Computed values

With r2SCAN+rVV10, we obtain for trichloro(cyclopentadienyl)hafnium adsorbed on model SiOCH: methylated a-SiO2, 2.8 Si-CH3 nm⁻², 1.4 OH nm⁻² (in-plane cell area 1.45 nm²) (remark: one patch of a glass that a learned potential made; the slab may have a lower form) a Δμ per cell on adsorption (positive for positive end outward) of -0.17 e Å, a zero-point correction to the adsorption energy, ΔE_ZPE of 0.04 eV and an adsorption entropy from harmonic vibrational frequencies at 250 °C and 1 bar of -206 J/(mol K).